[hybrid DFT (HSE06)] SiO2, (10-11) thin film, thickness ~14 Å, S replacing the outermost O atoms: theoretical smallest direct gap = 2.394 eV
[hybrid DFT (HSE06)] HfZn2O4(010) surface [Pbam, No. 55], 9.6 Å slab: theoretical smallest direct gap = 4.521 eV
[HSE12s] Nb2Te3(010) surface [P21/m, No. 11], 5.4 Å slab: theoretical smallest direct gap = 0.682 eV
[hybrid DFT (HSE06)] CuScOS(11-20) surface [R-3m, No. 166], 5.4 Å slab: theoretical smallest direct gap = 1.993 eV
[rMS-RPBEl] HfTe, (11-20) thin film, ~7 Å thick (remark: doubtful: the gap is so narrow that the bands may be crossed or inverted): theoretical smallest direct gap = 0.236 eV
[HISS] Al3GaP2Sb2(010) surface [Cm, No. 8], 4.1 Å slab: theoretical smallest direct gap = 2.753 eV
[evGW0@r2SCAN] Zn2SnO4 [Cmmm], (110) surface, 4.8 Å film: theoretical smallest direct gap = 4.903 eV
[hybrid DFT (HSE06)] YInGaN3 [P21], (001) surface, 10.6 Å film: theoretical smallest direct gap = 2.221 eV
[HISS] CdCa2O3(001) surface [Immm, No. 71], 20.0 Å slab: theoretical smallest direct gap = 3.224 eV
[MS0] HfTeH2 [R3m, No. 160]: theoretical smallest direct gap = 1.074 eV
[HISS] Cd2SeTe [Cm, No. 8]: theoretical smallest direct gap = 1.661 eV
[hybrid DFT (HSE06)] AlHg2AgS4(100) surface [I-42m, No. 121], 5.8 Å slab: theoretical smallest direct gap = 3.176 eV
[hybrid DFT (HSE06)] NiPtHf2Si2 [R3m, No. 160]: theoretical smallest direct gap = 1.820 eV, directional harmonic mean hole mass ⟨1/m_h*⟩⁻¹ = 0.560 m₀
[hybrid DFT (HSE06)] MgZrN2 [I41/amd], (110) surface, 11.0 Å film: theoretical smallest direct gap = 1.911 eV
[hybrid DFT (HSE06)] CsRb4Br5 [Immm], (010) surface, 10.4 Å film: theoretical smallest direct gap = 5.315 eV
[HISS+SOC] SrMg2O3 [Immm], (100) surface, 10.0 Å film: theoretical smallest direct gap = 4.327 eV
[vdW-DF] La3NOS2 [C2/m], (100) surface, 7.8 Å film: theoretical smallest direct gap = 1.404 eV
[HISS] Ga4InAs2Sb3(100) surface [I-4m2, No. 119], 6.4 Å slab: theoretical smallest direct gap = 0.786 eV
[hybrid DFT (HSE06)] In3B2PAs4 [Imm2, No. 44] (remark: doubtful): theoretical smallest direct gap = 0.330 eV
[rVV10] Sb4S2SeTe3 [Cm], sheet, 2 layers: theoretical smallest direct gap = 0.273 eV
[r2SCAN-L] TiZr2S4Se2 [Cm, No. 8], two-dimensional structure, thickness of 2 layers: theoretical smallest direct gap = 0.693 eV
[rMS-RPBEl] PbS2, (010) film, about 10 Å thick: theoretical smallest direct gap = 0.941 eV
[SCAN] PbAt2 [P63mc, No. 186]: theoretical smallest direct gap = 1.719 eV
[TASK] Li2KSb(100) surface [Pmmn, No. 59], 14.2 Å slab: theoretical smallest direct gap = 2.934 eV